monoclinic As2CuMgY in Cm was studied in DFT (PBEsol), where its cell volume per atom equals 20 Å³/atom.

Within DFT-LDA, monoclinic AgAsCO in P21/m is found to have a cell volume per atom of 19 Å³/atom.

Si3H12GaN in R3m was studied in PET-MAD-S 1.6+D3(BJ) (machine-learned potential), where its cell volume per atom equals 12 Å³/atom.

Within AM05, trigonal IrMg6Pd2 in P-3m1 is found to have a cell volume per atom of 17 Å³/atom.